Simulation summary

When the elementary step CH3CH2CH* + * → CH3CH2C* + H* on Ru(10-15) is calculated with rev-vdW-DF2, the TS C···H distance (bond cleavage) is 1.57 Å, the magnitude of the TS imaginary frequency with the slab atoms held fixed is 671 cm-1, the Bader charge on the adsorbate in the transition state (net) is -0.41 e and the zero-point vibrational energy correction to the forward reaction barrier is -0.11 eV. We ran rev-vdW-DF2 on dissociation of adsorbed CH3O into adsorbed HCHO and an adsorbed H atom on Al-terminated γ-TiAl(110) and found that its TS C···H distance (bond cleavage) is 1.47 Å, its magnitude of the TS imaginary frequency with the slab atoms held fixed is 1133 cm-1, its Bader charge on the adsorbate in the transition state (net) is -1.55 e and its zero-point vibrational energy correction to the forward reaction barrier is -0.15 eV. We ran rev-vdW-DF2 on the reaction Ir(CH2CHCH2)3* + O* → Ir(CH2CHCH2)2(CH2CCH2)* + OH* on Ir(211) (remark: a much lower path may exist) and found that its TS C···H distance (bond cleavage) is 1.30 Å, its d(H–O) at the transition state for the incipient bond is 1.40 Å, its magnitude of the TS imaginary frequency with the slab atoms held fixed is 1136 cm-1, its Bader charge on the adsorbate in the transition state (net) is -0.72 e and its zero-point vibrational energy correction to the forward reaction barrier is -0.12 eV. We ran rev-vdW-DF2 on the reaction CH3C(CH)N* → CH3C(C)N* + H* on Co(0001) and found that its TS C···H distance (bond cleavage) is 1.70 Å, its magnitude of the TS imaginary frequency with the slab atoms held fixed is 755 cm-1, its Bader charge on the adsorbate in the transition state (net) is -1.08 e and its zero-point vibrational energy correction to the forward reaction barrier is -0.13 eV. When the elementary step Ti(CH3)* + * → Ti(CH2)* + H* on C54-TiSi2(111) with Si termination is calculated with rev-vdW-DF2 (remark: the barrier may be too low, as DFT didn't follow the whole path), the TS C···H distance (bond cleavage) is 1.59 Å, the magnitude of the TS imaginary frequency with the slab atoms held fixed is 1106 cm-1, the Bader charge on the adsorbate in the transition state (net) is 0.13 e and the zero-point vibrational energy correction to the forward reaction barrier is -0.09 eV. We ran rev-vdW-DF2 on the elementary step CH3CH2CH3* + * → CH3CH2CH2* + H* on Mo(111) and found that its TS C···H distance (bond cleavage) is 1.50 Å, its magnitude of the TS imaginary frequency with the slab atoms held fixed is 841 cm-1, its Bader charge on the adsorbate in the transition state (net) is -0.31 e and its zero-point vibrational energy correction to the forward reaction barrier is -0.17 eV. We ran rev-vdW-DF2 on the reaction W(N(CH3)2)* → W(CH3NCH2)* + H* on Si-terminated tetragonal WSi2(112) (remark: the barrier may be too low, as DFT didn't follow the whole path) and found that its TS C···H distance (bond cleavage) is 1.79 Å, its magnitude of the TS imaginary frequency with the slab atoms held fixed is 529 cm-1, its Bader charge on the adsorbate in the transition state (net) is 0.09 e and its zero-point vibrational energy correction to the forward reaction barrier is -0.16 eV. We ran rev-vdW-DF2 on the elementary step CH3CH2CH2CH3* + * → CH3CH2CH2CH2* + H* on Rh(211) and found that its TS C···H distance (bond cleavage) is 1.56 Å, its magnitude of the TS imaginary frequency with the slab atoms held fixed is 825 cm-1, its Bader charge on the adsorbate in the transition state (net) is -0.01 e and its zero-point vibrational energy correction to the forward reaction barrier is -0.15 eV. When CpH(ads) → Cp(ads) + H(ads) on Si-terminated NiSi2(111) is calculated with rev-vdW-DF2, the TS C···H distance (bond cleavage) is 1.33 Å, the magnitude of the TS imaginary frequency with the slab atoms held fixed is 657 cm-1, the Bader charge on the adsorbate in the transition state (net) is -0.32 e and the zero-point vibrational energy correction to the forward reaction barrier is -0.20 eV. When the reaction cyclo[CH2CH2CH2CHCHCH]* → chd* + H* on Al-terminated RuAl(100) (chd: 1,3-cyclohexadiene) is calculated with rev-vdW-DF2, the TS C···H distance (bond cleavage) is 1.51 Å, the magnitude of the TS imaginary frequency with the slab atoms held fixed is 1264 cm-1, the Bader charge on the adsorbate in the transition state (net) is -1.39 e and the zero-point vibrational energy correction to the forward reaction barrier is -0.17 eV. We ran rev-vdW-DF2 on the reaction CH4* → CH3* + H* on Al-terminated θ-CuAl2(001) precovered with 8.2 CH3 per nm² (1.46 nm² cell) (remark: the surface itself rearranges) and found that its TS C···H distance (bond cleavage) is 1.61 Å, its magnitude of the TS imaginary frequency with the slab atoms held fixed is 1247 cm-1, its Bader charge on the adsorbate in the transition state (net) is -0.59 e and its zero-point vibrational energy correction to the forward reaction barrier is -0.11 eV. When the reaction Sc(CH3CH(CH2)CH3)Br2* → Sc(CH3C(CH2)CH3)Br2* + H* on Al/Sc-terminated Al3Sc(111) is calculated with rev-vdW-DF2 (remark: the barrier may be too low, as DFT didn't follow the whole path), the TS C···H distance (bond cleavage) is 1.68 Å, the magnitude of the TS imaginary frequency with the slab atoms held fixed is 637 cm-1, the Bader charge on the adsorbate in the transition state (net) is -0.60 e and the zero-point vibrational energy correction to the forward reaction barrier is -0.15 eV. When conversion of surface-bound cyclo[C(CHCH)CHCHCHCH] to cyclo[C(CHC)CHCHCHCH] by O adatoms, with OH* as co-product, on Ni(111) is calculated with rev-vdW-DF2, the TS C···H distance (bond cleavage) is 1.43 Å, the d(H–O) at the transition state for the incipient bond is 1.27 Å, the magnitude of the TS imaginary frequency with the slab atoms held fixed is 1630 cm-1, the Bader charge on the adsorbate in the transition state (net) is -1.38 e and the zero-point vibrational energy correction to the forward reaction barrier is -0.16 eV. We ran rev-vdW-DF2 on the reaction HCN* → CN* + H* on Si-terminated Mo3Si(110) and found that its TS C···H distance (bond cleavage) is 1.40 Å, its magnitude of the TS imaginary frequency with the slab atoms held fixed is 311 cm-1, its Bader charge on the adsorbate in the transition state (net) is -1.17 e and its zero-point vibrational energy correction to the forward reaction barrier is -0.14 eV. We ran rev-vdW-DF2 on the reaction CH3NCH* → CH2NCH* + H* on Al/Ir-terminated IrAl(110) and found that its TS C···H distance (bond cleavage) is 1.81 Å, its magnitude of the TS imaginary frequency with the slab atoms held fixed is 332 cm-1, its Bader charge on the adsorbate in the transition state (net) is -0.63 e and its zero-point vibrational energy correction to the forward reaction barrier is -0.17 eV. When the reaction cyclo[CH2CH2CH2CH2CH]* → cyclo[CH2CH2CH2CHCH]* + H* on Si-terminated HfSi(210) (axes b < c < a) is calculated with rev-vdW-DF2, the TS C···H distance (bond cleavage) is 1.60 Å, the magnitude of the TS imaginary frequency with the slab atoms held fixed is 759 cm-1, the Bader charge on the adsorbate in the transition state (net) is -0.53 e and the zero-point vibrational energy correction to the forward reaction barrier is -0.16 eV. When the reaction CH3CCH2(a) → CH2CCH2(a) + H(a) on δ-Ni2Si(100), Ni termination, b < a < c axis convention is calculated with rev-vdW-DF2, the TS C···H distance (bond cleavage) is 1.80 Å, the magnitude of the TS imaginary frequency with the slab atoms held fixed is 527 cm-1, the Bader charge on the adsorbate in the transition state (net) is -0.88 e and the zero-point vibrational energy correction to the forward reaction barrier is -0.15 eV. When CH2NCCH* → CH2NCC* + H* on Ni/Si-terminated NiSi(111) is calculated with rev-vdW-DF2 (remark: the surface itself rearranges; the barrier may be too low, as DFT didn't follow the whole path), the TS C···H distance (bond cleavage) is 1.85 Å, the magnitude of the TS imaginary frequency with the slab atoms held fixed is 662 cm-1, the Bader charge on the adsorbate in the transition state (net) is -2.81 e and the zero-point vibrational energy correction to the forward reaction barrier is -0.15 eV. When the reaction Ti(CH3)2Cp2* → Ti(cyclo[CCHCHCHCH])(CH3)2(Cp)* + H* on Al-terminated Al3Ti(110) precovered with 2.7 CH3CH(CH2)CH3 per nm² (1.87 nm² of surface per periodic cell) is calculated with rev-vdW-DF2 (remark: the barrier may be too high, as the path starts above the reactants' lowest state), the TS C···H distance (bond cleavage) is 1.21 Å, the magnitude of the TS imaginary frequency with the slab atoms held fixed is 123 cm-1, the Bader charge on the adsorbate in the transition state (net) is -0.76 e and the zero-point vibrational energy correction to the forward reaction barrier is -0.14 eV. When the reaction CH3CHCH* → CH3CCH* + H* on Si-terminated PtSi(011) (axes b < a < c) is calculated with rev-vdW-DF2, the TS C···H distance (bond cleavage) is 1.38 Å, the magnitude of the TS imaginary frequency with the slab atoms held fixed is 842 cm-1, the Bader charge on the adsorbate in the transition state (net) is -0.99 e and the zero-point vibrational energy correction to the forward reaction barrier is -0.17 eV. We ran rev-vdW-DF2 on the reaction CH2NCH2* → CH2NCH* + H* on Si-terminated tetragonal MoSi2(112) and found that its TS C···H distance (bond cleavage) is 1.62 Å, its magnitude of the TS imaginary frequency with the slab atoms held fixed is 724 cm-1, its Bader charge on the adsorbate in the transition state (net) is -1.86 e and its zero-point vibrational energy correction to the forward reaction barrier is -0.18 eV. We ran rev-vdW-DF2 on the reaction CH3C(CH3)NCCHN* → CH3C(CH2)NCCHN* + H* on Co/Si-terminated CoSi(100) and found that its TS C···H distance (bond cleavage) is 1.72 Å, its magnitude of the TS imaginary frequency with the slab atoms held fixed is 596 cm-1, its Bader charge on the adsorbate in the transition state (net) is -2.01 e and its zero-point vibrational energy correction to the forward reaction barrier is -0.11 eV.